First-principles data

Bi2Te3-type In2Te3 (space group R-3m), r2SCAN structure by r2SCAN + Boltzmann transport with a constant relaxation time (remark: this method missed its lab check on Hall coefficients for a constant mean free path; without dispersion, so weakly bound layers or chains may lie too far apart; so anisotropic that a polycrystal's value can lie far from the mean) => low-field Hall coefficient R$_{0}$ for H ∥ a at T = 295 K -50.4 ×10⁻¹⁰ m³/C, low-field ordinary Hall coefficient R$_{H}$ at 295 K for B ∥ c -60.1 ×10⁻¹⁰ m³/C, direction-averaged ordinary low-field Hall coefficient R$_{H}$ at 295 K (negative for electrons) -53.6 ×10⁻¹⁰ m³/C
pair of neutral Zn and Kr atoms in vacuum, lowest potential curve found, separated-atom asymptote set to zero by scalar-relativistic CCSD(T) (remark: not checked against measurements) => E$_{int}$ at R = 2.4 Å 1.130 eV, E$_{int}$ at R = 2.6 Å 0.669 eV, E$_{int}$ at R = 2.8 Å 0.389 eV, E$_{int}$ at R = 3 Å 0.219 eV, E$_{int}$ at R = 3.25 Å 0.098 eV, E$_{int}$ at R = 3.5 Å 0.036 eV
reaction Ni(PF3)4* → Ni(PF3)3* + PF3* on Al/Ni-terminated NiAl(110) precovered with 4.9 Al(CH3) per nm², lateral cell area: 1.64 nm² by r2SCAN+rVV10//rev-vdW-DF2 (remark: this method puts whole depositions too far uphill) => reaction energy for separately adsorbed reactants and products -1.27 eV
lone osmium adatom on monolayer MoS$_{2}$ by GGA-PBEsol (remark: the same calculation in r2SCAN+rVV10 missed its lab check on barriers) => hopping barrier along the easiest diffusion direction 1.591 eV
bare Cu(111), Cl atom (in Cl4Mo; bonded to Mo, and to 2 Cu of the surface; one of 2 alike) of the adsorbed product of the step MoCl5 → MoCl4* + Cl*, coverage 1.14 per nm² by r2SCAN on r2SCAN+rVV10 geometries (remark: the product may have lower forms) => initial-state Bader charge of Cl (no core hole) -0.58 e, Bader charge of Cl with the core hole (hole charge included) -0.04 e, adsorbate Bader electron gain in the core-hole state (overstates charge transfer) 0.62
dried non-crystalline SiO$_{2}$ with strained, surface-exposed Si and free OH at an areal density of 1.4 nm⁻², C atom (in C3H7Cl2Si; bonded to 2 H and 2 C) of reacted Si(nPr)Cl3 (split into C3H7Cl2Si (on O) and Cl (on Si)), surface coverage 0.69 nm⁻² by r2SCAN+rVV10 (remark: one small patch, and a learned potential made the glass; the surface is metastable, as it has a lower form; other products may be lower) => length of the C–H bond 1.09 Å, lower end of the C–C bond-length range 1.52 Å, largest bond length d(C–C) 1.53 Å, perpendicular height above the outermost heavy atom of the adsorbate-free substrate 3.1 Å
4H-SiC (P63mc) with B on 2.78% of the Si sites (1.3×10²¹ cm⁻³), periodic array of neutral dopants, site beside 4 C (hexagonal), at the undoped r2SCAN lattice, site symmetry 3m, no spin-orbit coupling by LAK on r2SCAN geometries (remark: the same calculation in HSE06 missed its lab check; another form is close in energy, and other methods may prefer it) => calculated shift in band-gap energy when the undoped host is given as many holes, balanced by a uniform negative background charge 0.035 eV, Drude effective mass of the pure host with as many valence-band holes on a homogeneous negative background 1.06 m_e, unscreened plasma energy of the undoped host at the same hole concentration with a jellium background 1.32 eV
the reaction Al(CH3CH(CH2)CH3)2* + CoCl2* → Al(CH3CH(CH2)CH3)2Cl* + CoCl* on Al/Co-terminated CoAl(110) by RPBE//rev-vdW-DF2 (remark: this method puts whole depositions too far uphill; the program warned about an electronic state) => reaction energy for separately adsorbed reactants and products -0.66 eV
a-Ta$_{2}$O$_{5}$ with a surface OH coverage of 4.7 per nm², reaction [C4H9O3P]H* + HfCl4 → [C4H9O3P]HfCl3* + HCl at a full inhibitor layer of butylphosphonic acid (bound by BuPO3H2 + OH* → PC4H10O3* + H2O; 4.7 per nm²), surface cell area 1.27 nm², p = 10 Pa by transition-state theory on ωB97M-V//r2SCAN+rVV10 (remark: not checked against measurements; one patch of a glass that a learned potential made; the slab has a lower form; with estimated vibrations) => Arrhenius activation energy E$_{a}$ with the adsorbed state as initial state, T = 250 °C 0.59 eV, lg(k/s⁻¹) for the reaction starting from the adsorbed state, 250 °C 5.7, log10 of the reactive uptake coefficient at 250 °C -6.4
atomic oxygen adsorbed on the silicon-terminated (110) surface of Mo$_{3}$Si, 1.5 O/nm², most stable site by rev-vdW-DF2 => vibrational wavenumber of O in the frozen host (lowest of its three modes) 248 1/cm, second lowest of the three O normal-mode frequencies in a rigid host 361 1/cm, vibrational wavenumber of O in the frozen host (highest of its three modes) 591 1/cm
clean (2×2)-reconstructed InAs(111)B surface, reaction H2S(g) → SH* + H* (dissociative adsorption) at two atoms of one trimer (bare As and bare As), lateral cell area of 1.92 nm² by RPBE//r2SCAN+rVV10 (remark: r2SCAN+rVV10 missed its lab check on barriers; other bonds change too) => reverse barrier 0.21 eV
Ru (space group Fm-3m), V on Ru's site at the intrinsic stacking fault on (111) by RPBE on r2SCAN geometries (remark: not checked against measurements) => segregation energy at the site closest to the fault plane (negative = bound) -0.037 eV
the reaction Al(CH2CHCH2)(C2H5)* → Al(CH2CHCH2)* + C2H5* on Al/Rh-terminated RhAl(110) by rev-vdW-DF2 (remark: the path may not begin at the reactant's pose) => transition-state Al–C bond length for the bond being broken 2.64 Å, absolute value of the transition-state imaginary frequency, frozen slab 149 1/cm, Bader charge on the adsorbate in the transition state (net) 0.41 e, ZPE correction to E$_{a}$,fwd -0.09 eV
gas-phase SiCl$_{3}$⁺ production via e⁻ + SiCl$_{3}$(NH$_{2}$) → SiCl$_{3}$⁺ + NH$_{2}$ + 2e⁻ by PBE0-D3(BJ)//ωB97X-D3(BJ) (remark: not checked against measurements) => E$_{th}$ (thermochemical, 0 K) 12.43 eV
aqueous reaction of water with the SiO$_{2}$ model cluster Si(OH)$_{2}$F-OSiH$_{3}$ that breaks the Si–O bond, associative reaction in pure water with 3 more waters included explicitly by PBE0-D3(BJ)/SMD//B3LYP-D4 (remark: this method missed its lab check; in ωB97M-V/SMD it lies below a neighboring minimum, so is no barrier from that side) => Gibbs free energy of the second transition state (H transfer) relative to the separated reactants at 25 °C 42.8 kJ mol⁻¹
the reaction SiH2I2* → SiHI2* + H* on Si-terminated C54-TiSi2(111) precovered with 17.6 Ti per nm², 1.36 nm² cell by rev-vdW-DF2 (remark: this method missed its lab check on clean surfaces' barriers; no saddle, as the path falls straight to the products; a reactant or product has no intact minimum; further bonds break past the saddle) => peak energy of the proposed reaction pathway with respect to the gaseous reactant -4.59 eV
Al/Nb-codoped HfO$_{2}$ in the antipolar Pbca phase, 3.12 cation% Al and 3.12 cation% Nb, relaxed lattice parameters and positions (zero stress), one Hf$_{30}$AlNbO$_{64}$ SQS, no configurational averaging by HSE06 on r2SCAN+rVV10 geometries (remark: not checked against measurements) => highest occupied level relative to that of the polar Pca2_1 phase, aligned at the anions -0.08 eV, ΔE$_{CBM}$ vs polar Pca21 phase (anion alignment) 0.03 eV
amorphous Si$_{3}$N$_{4}$ with 4.3 NH$_{2}$ and 4.3 NH per 100 Å² of surface, tricarbonyl(trimethylenemethane)ruthenium adsorbed on a full inhibitor layer of butanal (bound by butanal → C4H8O*; 0.9 per nm²), surface cell area 1.16 nm², p = 10 Pa by transition-state theory on optB88-vdW//r2SCAN+rVV10 (remark: not checked against measurements; one patch of a glass that a learned potential made; the slab has a lower form; with estimated vibrations) => log10 of the equilibrium fractional coverage of the molecular (non-dissociated) precursor state at 250 °C, ignoring its reactions -5.7
CuAl (space group C2/m), random distribution of Cu on the Al sublattice, 6.0 defects per 100 lattice sites, i.e. 12% of the Al sublattice by r2SCAN on PBEsol geometries => approximate Al share of the projected DOS at the Fermi level 21 %, approximate Cu share of the projected DOS at the Fermi level 79 %
Pca2₁ ZrO$_{2}$ with Lu on 3.12% and Ta on 3.12% of the cation sites, zero external stress, one Zr$_{30}$LuTaO$_{64}$ SQS supercell, one domain, index 1 for the long axis and 3 for the polar axis, pointing along P relative to fluorite by r2SCAN+rVV10 => clamped-ion piezoelectric constant e33 0.66 C/m2, relaxed-ion minus clamped-ion piezoelectric constant e33 -2.31 C/m2, unrelaxed-ion elastic constant C33 423 GPa
gaseous IrH(CO)⁻, doublet, anion of: carbonylhydridoiridium by ωB97X-D3(BJ) => d(Ir–H) 1.733 Å, d(Ir–C) 1.824 Å, bond angle ∠(C–Ir–H) 180 degrees
Al$_{3}$Zr (space group I4/mmm), random distribution of Al on the Zr sublattice, Al3Zr-type structure, defects on 23% of Zr positions, 5.8 per 100 lattice sites overall, static atoms, direction-averaged by LDA + Kubo-Greenwood on PBEsol geometries (remark: not checked against measurements) => residual electrical resistivity 105 micro-ohm cm, ρ$_{res}$/c (c = defect concentration) 18 μΩ cm per % of sites
gaseous ZnCl(dmp), name: chloro(3-dimethylaminopropyl)zinc by PBE0-D3(BJ)//ωB97X-D3(BJ) (remark: not checked against measurements) => IP_vert 8.47 eV, adiabatic ionization energy 7.81 eV
bare TiN(111), ending in Ti by r2SCAN on r2SCAN+rVV10 geometries => electron work function 4.75 eV